HSE gives the V_{In} defect in InGaZnO4 (indium gallium zinc oxide) in P2/m (Ga and Zn ordered in rows, charge 0, spin 1/2, on the In site with 6 O at a mean 2.19 Å, about C1 symmetry, nucleus: In with 6 O at 2.08 to 2.41 Å, 2.41 Å from the atom with the most spin) (remark: the state is in doubt; the isotropic part lacks core polarization) a ¹¹⁵In hyperfine A-tensor eigenvalue with the smallest absolute value of -21.6 MHz, a principal ¹¹⁵In hyperfine coupling constant of intermediate magnitude of -21.7 MHz and a largest-magnitude principal component of the indium-115 hyperfine interaction of -23.3 MHz. HSE gives Al on In's site in bixbyite In2O3 in Ia-3 (charge +1, spin 1/2, on the In site with 6 O at a mean 2.19 Å, about C2 symmetry, nucleus: In with 5 O at 2.11 to 2.19 Å, 2.53 Å from the atom with the most spin, mean of 2 alike) (remark: the isotropic part lacks core polarization) a ¹¹⁵In hyperfine A-tensor eigenvalue with the smallest absolute value of -124 MHz, a principal ¹¹⁵In hyperfine coupling constant of intermediate magnitude of -132 MHz and a largest-magnitude principal component of the indium-115 hyperfine interaction of -133 MHz.